DFT results

Q: What does r2SCAN+rVV10 give for trigonal cadmium metaarsenate (No. 162)?
A: The vertical energy gap from the conduction band edge to the next band up is 2.94 eV, the closest approach in energy of the top valence band to the next lower band around the VBM is 0.00 eV, the hole effective mass in the lightest direction is 1.50 mₑ, the highest hole effective mass in any crystal direction is 1.79 mₑ, the energy separation between the VBM and the opposite-spin valence band edge is 0.00 eV and the separation ΔE between the top valence band and the next lower band at the hole band edge is 0.19 eV.

Task: estimate the r2SCAN result for Zr3WN6 (Ia-3).
Answer: vertical energy gap from the conduction band edge to the next band up 0.39 eV, closest approach in energy of the top valence band to the next lower band around the VBM 0.00 eV, hole effective mass in the lightest direction 0.64 mₑ, highest hole effective mass in any crystal direction 0.64 mₑ, energy separation between the VBM and the opposite-spin valence band edge 0.00 eV and separation ΔE between the top valence band and the next lower band at the hole band edge 0.00 eV

Q: What does r2SCAN give for SrZn4O5 (P63mc)?
A: The vertical energy gap from the conduction band edge to the next band up is 0.33 eV, the closest approach in energy of the top valence band to the next lower band around the VBM is 0.00 eV, the hole effective mass in the lightest direction is 1.39 mₑ, the energy separation between the VBM and the opposite-spin valence band edge is 0.00 eV and the separation ΔE between the top valence band and the next lower band at the hole band edge is 0.00 eV.

Q: What does r2SCAN give for stannite copper zinc germanium sulfide (No. 121)?
A: The vertical energy gap from the conduction band edge to the next band up is 1.39 eV, the closest approach in energy of the top valence band to the next lower band around the VBM is 0.00 eV, the hole effective mass in the lightest direction is 0.76 mₑ, the highest hole effective mass in any crystal direction is 0.84 mₑ, the energy separation between the VBM and the opposite-spin valence band edge is 0.00 eV and the separation ΔE between the top valence band and the next lower band at the hole band edge is 0.00 eV.

Task: estimate the r2SCAN result for InGa2AlO6 (C2/c).
Answer: vertical energy gap from the conduction band edge to the next band up 3.49 eV, closest approach in energy of the top valence band to the next lower band around the VBM 0.29 eV, hole effective mass in the lightest direction 0.89 mₑ, highest hole effective mass in any crystal direction 26.11 mₑ, energy separation between the VBM and the opposite-spin valence band edge 0.00 eV and separation ΔE between the top valence band and the next lower band at the hole band edge 0.56 eV

Q: What does r2SCAN give for rhombohedral AgAsS2 (No. 148)?
A: The vertical energy gap from the conduction band edge to the next band up is 0.47 eV, the closest approach in energy of the top valence band to the next lower band around the VBM is 0.00 eV, the hole effective mass in the lightest direction is 1.60 mₑ, the highest hole effective mass in any crystal direction is 3.04 mₑ, the energy separation between the VBM and the opposite-spin valence band edge is 0.00 eV and the separation ΔE between the top valence band and the next lower band at the hole band edge is 0.04 eV.

Q: What does r2SCAN+rVV10 give for trigonal potassium aluminum molybdate (No. 164)?
A: The vertical energy gap from the conduction band edge to the next band up is 0.00 eV, the closest approach in energy of the top valence band to the next lower band around the VBM is 0.09 eV, the hole effective mass in the lightest direction is 1.98 mₑ, the energy separation between the VBM and the opposite-spin valence band edge is 0.00 eV and the separation ΔE between the top valence band and the next lower band at the hole band edge is 0.35 eV.

Task: estimate the r2SCAN result for orthorhombic Li2SnTeO6 (No. 34).
Answer: vertical energy gap from the conduction band edge to the next band up 1.80 eV, closest approach in energy of the top valence band to the next lower band around the VBM 0.09 eV, hole effective mass in the lightest direction 1.33 mₑ, highest hole effective mass in any crystal direction 8.88 mₑ, energy separation between the VBM and the opposite-spin valence band edge 0.00 eV and separation ΔE between the top valence band and the next lower band at the hole band edge 0.23 eV